We ran DFT-PBEsol on the zinc gallium aluminum oxide ZnGaAlO4 (Imma) and found that its formation energy is -2.3 eV per atom.
When L12 AuAg3 (Pm-3m) is calculated with PW91 (remark: doubtful: it includes the strain energy of another functional's geometry), the formation energy is 0.0 eV per atom.
We ran DFT-PBEsol on PbSbAsO6 (P312) (remark: doubtful: it includes the strain energy of another functional's geometry) and found that its formation energy is -1.4 eV per atom.
We ran DFT-PBEsol on TiNbFe4 intermetallic (P63mc) (remark: doubtful: it includes the strain energy of another functional's geometry) and found that its formation energy is -0.2 eV per atom.
When Ti2TaCo9 (P4/mmm) is calculated with PET-OMat-S (machine-learned potential), the formation energy is -0.3 eV per atom.
We ran PBE+D3 on a two-dimensional (2D) nanosheet of antimony triselenide (Pnma) (number of layers: 1) (remark: doubtful: it includes the strain energy of another functional's geometry) and found that its formation energy is -0.1 eV per atom.
We ran MACE-MPA-0 (machine-learned potential) on Al4PAsSb2 (R3m) and found that its formation energy is -0.3 eV per atom.
When Pt8GeSi3 (Pm) is calculated with DFT-PBE, the formation energy is -0.5 eV per atom.
When ZnMnPCl (R3m) is calculated with PBE+D3(BJ) (remark: not the ground state), the formation energy is -0.3 eV per atom.
When Hg3MgS2O2 (P3m1) is calculated with DFT-PBEsol, the formation energy is -0.6 eV per atom.
We ran DFT-PBEsol on a two-dimensional (2D) nanosheet of In2TeS and found that its formation energy is -0.4 eV per atom.
We ran PET-OMat-S+D3(BJ) (machine-learned potential) on the zinc cadmium chloride Zn3CdCl8 (R-3m) and found that its formation energy is -1.3 eV per atom.
When WGeSi (I4mm) is calculated with DFT-PBEsol, the formation energy is -0.2 eV per atom.
We ran DFT (r2SCAN) on Ca2AsP5 (Cm) and found that its formation energy is -0.7 eV per atom.
When Ca2BaNSb (P4/mmm) is calculated with PET-OMat-S+D3(BJ) (machine-learned potential), the formation energy is -1.0 eV per atom.
We ran DFT (r2SCAN) on Si8GeC7 (Pm) (remark: doubtful: it includes the strain energy of another functional's geometry) and found that its formation energy is 0.4 eV per atom.
When PdTa2S4Se2 (Cm) is calculated with r2SCAN+rVV10 (remark: doubtful: it includes the strain energy of another functional's geometry), the formation energy is -0.9 eV per atom.
We ran PET-OMat-S (machine-learned potential) on Ga3Al2PSb2As2 (Cm) and found that its formation energy is -0.3 eV per atom.
We ran SevenNet-0+D3(BJ) (machine-learned potential) on Ga4InP2As3 (R3m) and found that its formation energy is -0.3 eV per atom.
When Ga2In4TeSe5 (Cm) is calculated with PBE+D3(BJ), the formation energy is -0.4 eV per atom.
We ran r2SCAN+D3(BJ) on a two-dimensional (2D) nanosheet of molybdenum rhenium sulfide MoReS4 (Pm) (number of layers: 1) and found that its formation energy is -0.6 eV per atom.
When HgCd5S3Te3 (Pm) is calculated with DFT-PBE, the formation energy is -0.4 eV per atom.
We ran SevenNet-l3i5 (machine-learned potential) on Mn3FeRu2As3 (Amm2) and found that its formation energy is -0.3 eV per atom.
We ran WC on the indium gallium nitride InGaN2 (R-3m) (remark: doubtful: it includes the strain energy of another functional's geometry) and found that its formation energy is 0.1 eV per atom.